Simulation summary

We ran r2SCAN on r2SCAN+rVV10 geometries on the reaction Si-O + HCl → Si-Cl + H-O of one molecule with one Si-O bond in HfSiO₄ with an amorphous structure (at one 1.62 Å bond picked as typical, with the attacked Si bonded to 4 O, and the leaving O to 2 Si at an angle of 138° to the bond) (remark: not checked against measurements; a learned potential made the glass; other bonds change too; the search is unsure in glasses with a metal) and found that its energy of the molecule beside the bond before it reacts (relative to the free gas and the empty glass) is 1.19 eV.